Si(110), with one H on each top Si atom, after adsorbing 0.8 HCl per nm², 1.25 nm² cell | r2SCAN+rVV10 (remark: a rebuilt layer, which a real surface needn't reach; from a provisional projection) | mean ICOHP of the intact Si–Si back bonds before modification, for surface Si bonded to 1 Cl of the added atoms: -5.56 eV | mean ICOHP of remaining silicon–silicon back bonds after the modification at surface Si attached to 1 added Cl: -5.60 eV